Computed values

At the PET-OMAD-S (machine-learned potential) level, HfV3Al2C2 (P3m1, no. 156) shows a lowest optical phonon at the zone centre (negative if imaginary) of 83.00 cm⁻¹. At the PET-OMAD-S (machine-learned potential) level, SrCaPd2Sn4Si2 (C2) (remark: doubtful: it relaxed to a cell whose proportions differ from the given one's by over 8%) shows a lowest optical phonon at the zone centre (negative if imaginary) of -61.79 cm⁻¹. According to PET-OMat-S (machine-learned potential), SnSi6C7 (Imm2, no. 44) has a lowest optical phonon at the zone centre (negative if imaginary) of 126.8 cm⁻¹. According to MACE-MPA-0 (machine-learned potential), SrCaPb2S4 (Imma) has a lowest optical phonon at the zone centre (negative if imaginary) of 33.21 cm⁻¹. At the PBEsol level, Ge2STe (R3m, no. 160) shows a lowest optical phonon at the zone centre (negative if imaginary) of 43.32 cm⁻¹. At the PET-OMat-S+D3(BJ) (machine-learned potential) level, Ba3As2P (P-62m, no. 189) shows a lowest optical phonon at the zone centre (negative if imaginary) of 67.78 cm⁻¹. At the MACE-MPA-0 (machine-learned potential) level, V2Ru3 (I4/mmm, no. 139) shows a lowest optical phonon at the zone centre (negative if imaginary) of 43.37 cm⁻¹. According to PET-OMat-S (machine-learned potential), CaLuSi2 (Amm2, no. 38) has a lowest optical phonon at the zone centre (negative if imaginary) of 135.6 cm⁻¹. At the HSE06 level, Sc2FeGaC (P4/mmm, no. 123) shows a lowest optical phonon at the zone centre (negative if imaginary) of 57.46 cm⁻¹. According to rVV10, C8H7BrO2Ru (P-1, no. 2) (external pressure of 6 GPa) (remark: doubtful: the cell isn't fully relaxed) has a lowest optical phonon at the zone centre (negative if imaginary) of 58.81 cm⁻¹. According to SevenNet-l3i5 (machine-learned potential), Ir5Ni4 (I4/mmm, no. 139) has a lowest optical phonon at the zone centre (negative if imaginary) of 88.50 cm⁻¹. According to PET-MAD-S 1.6+D3(BJ) (machine-learned potential), Sc2H2IBr3 (P3m1) has a lowest optical phonon at the zone centre (negative if imaginary) of 21.90 cm⁻¹. At the r2SCAN level, Zn4S3Te (Pm, no. 6) shows a lowest optical phonon at the zone centre (negative if imaginary) of 51.04 cm⁻¹, a mean electronic relative permittivity of 6.044 and a long-wavelength refractive index (mean over directions) of 2.458. According to PET-MAD-S 1.6 (machine-learned potential), MgIn2HfN4 (P2/m, no. 10) has a lowest optical phonon at the zone centre (negative if imaginary) of 95.81 cm⁻¹. According to rVV10, C3S8 (P-1, no. 2) has a lowest optical phonon at the zone centre (negative if imaginary) of 37.86 cm⁻¹. According to EAM (force field), TiNi2 (Fd-3m) has a lowest optical phonon at the zone centre (negative if imaginary) of 84.50 cm⁻¹. According to PBEsol, Pt2ZnPb2 (P-3m1, no. 164) has a lowest optical phonon at the zone centre (negative if imaginary) of 64.40 cm⁻¹. At the SevenNet-l3i5 (machine-learned potential) level, FeCoPd2 (Pmmm, no. 47) shows a lowest optical phonon at the zone centre (negative if imaginary) of 78.50 cm⁻¹. According to PET-OMAD-S+D3(BJ) (machine-learned potential), H3Te2 (P1) has a lowest optical phonon at the zone centre (negative if imaginary) of 48.86 cm⁻¹. At the rVV10 level, C3H6NSb (C2/c) (at 2 GPa) shows a lowest optical phonon at the zone centre (negative if imaginary) of 35.68 cm⁻¹. According to PBEsol, Lu4AsP3 (Pm-3m, no. 221) has a lowest optical phonon at the zone centre (negative if imaginary) of 81.54 cm⁻¹. According to MACE-MPA-0 (machine-learned potential), Ni10CuPd (P-6m2, no. 187) has a lowest optical phonon at the zone centre (negative if imaginary) of 33.54 cm⁻¹. At the HSE06+D3(BJ) level, ethanenitrile (P21/c, no. 14) (external pressure of 6 GPa) shows a lowest optical phonon at the zone centre (negative if imaginary) of 99.26 cm⁻¹. At the SevenNet-0 (machine-learned potential) level, ZrPdAgTl (F-43m, no. 216) shows a lowest optical phonon at the zone centre (negative if imaginary) of 75.97 cm⁻¹. According to MACE-MPA-0 (machine-learned potential), Ba3SrTi4O10 (I4/mmm) has a lowest optical phonon at the zone centre (negative if imaginary) of 47.69 cm⁻¹. According to MACE-MPA-0+D3(BJ) (machine-learned potential), KLiTeBr4Cl2 (C2, no. 5) has a lowest optical phonon at the zone centre (negative if imaginary) of 26.39 cm⁻¹. According to PBEsol, BST 50/50 (Pmm2, no. 25) has a lowest optical phonon at the zone centre (negative if imaginary) of -70.08 cm⁻¹, a mean electronic relative permittivity of 6.292 and a long-wavelength refractive index (mean over directions) of 2.508. As measured, Ba0.5Sr0.5TiO3 (alloy, Pm-3m) has an electronic permittivity of 5.72 (298 K, square of refractive index, film deposited at 40% OMR, refractive index squared) and a refractive index of 2.45 (film, at 470 nm, 298 K). According to PET-OMat-S (machine-learned potential), CrCdO2 (R-3m, no. 166) has a lowest optical phonon at the zone centre (negative if imaginary) of 41.74 cm⁻¹. According to r2SCAN+rVV10, C10ZnMn2O10 (P-1, no. 2) has a lowest optical phonon at the zone centre (negative if imaginary) of 54.01 cm⁻¹. According to PET-MAD-S 1.6 (machine-learned potential), BaIrPb (P4/nmm, no. 129) has a lowest optical phonon at the zone centre (negative if imaginary) of 35.30 cm⁻¹. At the MACE-MPA-0 (machine-learned potential) level, CeCu2BiO2Se2 (P4mm, no. 99) shows a lowest optical phonon at the zone centre (negative if imaginary) of 45.64 cm⁻¹. At the PET-MAD-S 1.6 (machine-learned potential) level, YSc2Al3N6 (Cm, no. 8) shows a lowest optical phonon at the zone centre (negative if imaginary) of -59.08 cm⁻¹.